CrPd4 in I4/m, (001) surface, 7.7 Å film
functional: r2SCAN+rVV10
remark: not the ground state
work function: 4.8 eV

Ta5Ru3(110) slab in P4/mmm, No. 123, thickness t = 9.0 Å
functional: PBEsol
work function: 4.5 eV

La3W2N6(101) slab in I4/mmm, No. 139, thickness t = 11.7 Å
functional: rev-vdW-DF2
work function: 3.1 eV

CaIrSn, (100) thin film, thickness: approx. 11 Å, indexing: ordered cell, substitution: Mg for outermost Ca
functional: PBEsol
work function: 4.2 eV

Pt5NiCu6(001) slab in Immm, No. 71, thickness t = 11.4 Å
functional: r2SCAN
work function: 5.2 eV

Y6PdCu5(010) slab in Cmmm, No. 65, thickness t = 14.6 Å
functional: r2SCAN+SOC
work function: 3.2 eV

Pd4Au5(010) slab in Immm, No. 71, thickness t = 8.5 Å
functional: r2SCAN
work function: 4.9 eV

Ta2W3(10-11) slab in R-3m, No. 166, thickness t = 15.0 Å
functional: SG4
work function: 3.5 eV

FeCo2Ni in R3m, (11-20) surface, 4.9 Å film
functional: BLYP
work function: 3.6 eV

TiNbMo(11-20) slab in P3m1, No. 156, thickness t = 11.2 Å
functional: HSE06
work function: 4.6 eV

B19 TiPd(100) slab, thickness t = 13.6 Å
functional: TASK
work function: 3.7 eV

Nb3Cr(110) slab in Fm-3m, No. 225, thickness t = 6.7 Å
functional: HISS
work function: 4.7 eV

FePd3(11-20) slab in R-3m, No. 166, thickness t = 5.4 Å
functional: r2SCAN+rVV10
work function: 4.8 eV

CaIrIn4(001) slab in Pmma, No. 51, thickness t = 22.3 Å
functional: LDA
work function: 3.2 eV

Sr5Si4, (010) thin film, thickness ≈ 7 Å
functional: PBEsol
work function: 3.1 eV

CaYPt2, (110) thin film, with a thickness of about 10 Å, orientation given in the ordered crystal's own axes
functional: r2SCAN
work function: 3.2 eV